DFT results

r2SCAN meta-GGA gives cubic magnesium thioindate (#227) a ΔE_f of -1.0 eV atom⁻¹.